Calculated properties

| crystal | system | theory | remark | result |
|---|---|---|---|---|
| amorphous In-Ga-Zn-O (In:Ga:Zn = 2:1:1) | O atom (bonded to 2 In and 2 Zn at 2.06 to 2.16 Å), defect-free, quenched sample 2 | LAK on r2SCAN geometries | such values missed their lab check; a learned potential made the glass | ¹⁷O quadrupole coupling constant (C_Q) -2.08 MHz |
| amorphous In-Ga-Zn oxide (In:Ga:Zn = 3:1:2) | O atom (bonded to 2 In and 2 Zn; 3.82 Å from the defect) at interstitial H (charge +1; as a hydroxyl; nearest metals Zn at 2.3 Å, Zn at 2.4 Å, In at 2.6 Å, In at 2.6 Å and In at 2.8 Å) | LAK on r2SCAN geometries | such values missed their lab check; a learned potential made the glass | ¹⁷O quadrupole coupling constant (C_Q) -1.15 MHz |
| amorphous In-Ga-Zn oxide (In:Ga:Zn = 1:3:2) | O atom (bonded to 1 In, 1 Ga and 1 Zn at 1.81 to 2.11 Å) (the higher in coupling of 2 such), defect-free, quenched sample 7 | r2SCAN with semicore states | such values missed their lab check; a learned potential made the glass | ¹⁷O quadrupole coupling constant (C_Q) 5.99 MHz |
| low-density amorphous structure of InGaZnO4 at 5.24 grams per cubic centimetre | O atom (bonded to 1 In, 1 Ga and 1 Zn at 1.81 to 2.06 Å), defect-free, quenched sample 6 | r²SCAN | such values missed their lab check; a learned potential made the glass | ¹⁷O quadrupole coupling constant (C_Q) 4.45 MHz; quadrupolar asymmetry parameter ηQ 0.59 |
| amorphous In-Ga-O with In:Ga = 1:5 | O atom (bonded to 3 Ga; 2.54 Å from the defect) at an O vacancy (charge +2; the missing O was bonded to 4 Ga; nearest metals Ga at 2.2 Å, Ga at 2.2 Å, Ga at 2.5 Å, Ga at 2.7 Å and Ga at 3.5 Å) | HSE06 on r2SCAN geometries | such values missed their lab check; a learned potential made the glass | ¹⁷O quadrupole coupling constant (C_Q) 5.96 MHz |
| amorphous In-Ga-Zn-O (In:Ga:Zn = 4:1:1) | O atom (bonded to 2 In and 2 Zn; 3.26 Å from the defect) at an O vacancy (charge +2; the missing O was bonded to 3 In and 1 Ga; nearest metals Ga at 1.6 Å, In at 2.1 Å, In at 2.5 Å, In at 2.8 Å and In at 3.3 Å) | r²SCAN | such values missed their lab check; a learned potential made the glass | ¹⁷O quadrupole coupling constant (C_Q) -2.15 MHz; quadrupolar asymmetry parameter ηQ 0.80 |
| amorphous In-Ga oxide (In:Ga = 1:1) | O atom (of a hydroxyl; neighbours In at 2.26 Å (which has 6 O), In at 2.28 Å (5 O), In at 2.33 Å (6 O); H at 0.980 Å; 0.98 Å from the defect) at interstitial H (charge +1; as a hydroxyl; nearest metals In at 2.7 Å, In at 2.7 Å, Ga at 2.8 Å, In at 2.8 Å and In at 2.9 Å) | LAK on r2SCAN geometries | such values missed their lab check; a learned potential made the glass; includes a lasting rearrangement of the glass | ¹⁷O quadrupole coupling constant (C_Q) -5.57 MHz; quadrupolar asymmetry parameter ηQ 0.23 |
| a-Ga2O3 | O atom (bonded to 3 Ga; 2.73 Å from the defect) at an O vacancy holding two H (charge +2; as one H on metal and a hydroxyl; the missing O was bonded to 3 Ga; nearest metals Ga at 1.8 Å, Ga at 1.9 Å, Ga at 2.4 Å, Ga at 3.1 Å and Ga at 3.5 Å) | HSE06 on r2SCAN geometries | such values missed their lab check; a learned potential made the glass | ¹⁷O quadrupole coupling constant (C_Q) 6.28 MHz |
| amorphous In-Ga-Zn oxide (In:Ga:Zn = 4:2:3) | O atom (bonded to 1 In, 1 Ga and 1 Zn; 3.36 Å from the defect) at interstitial H (charge -1; as a hydroxyl; nearest metals Zn at 2.7 Å, Ga at 2.7 Å, Zn at 2.7 Å, In at 2.8 Å and In at 3.0 Å) | LAK on r2SCAN geometries | such values missed their lab check; a learned potential made the glass; metals trap two of the electrons, and in HSE06 such forms are almost never as stable as charge +1; includes a lasting rearrangement of the glass | ¹⁷O quadrupole coupling constant (C_Q) 3.94 MHz |
| amorphous In-Ga-Zn-O (In:Ga:Zn = 1:1:2) | O atom (bonded to 1 Ga and 2 Zn at 1.87 to 1.90 Å), defect-free, quenched sample 6 | r²SCAN | such values missed their lab check; a learned potential made the glass | ¹⁷O quadrupole coupling constant (C_Q) 4.70 MHz; quadrupolar asymmetry parameter ηQ 0.38 |
| amorphous In-Ga-Zn-O (In:Ga:Zn = 1:3:6) | O atom (bonded to 4 Zn; 2.93 Å from the defect) at an O vacancy (charge 0; the missing O was bonded to 1 Ga and 2 Zn; nearest metals Zn at 1.6 Å, Ga at 1.6 Å, Zn at 2.2 Å, Zn at 2.6 Å and Ga at 3.3 Å) | HSE06 on r2SCAN geometries | such values missed their lab check; a learned potential made the glass | ¹⁷O quadrupole coupling constant (C_Q) 2.40 MHz |
| amorphous In-Zn-O with In:Zn = 1:1 | O atom (bonded to 4 Zn; 3.79 Å from the defect) at interstitial H (charge -1; as a hydroxyl; nearest metals In at 2.3 Å, In at 2.7 Å, Zn at 2.8 Å, In at 2.8 Å and Zn at 3.0 Å) | LAK on r2SCAN geometries | such values missed their lab check; a learned potential made the glass; it may ionize in a larger cell; metals trap two of the electrons, and in HSE06 such forms are almost never as stable as charge +1; includes a lasting rearrangement of the glass | ¹⁷O quadrupole coupling constant (C_Q) 1.79 MHz |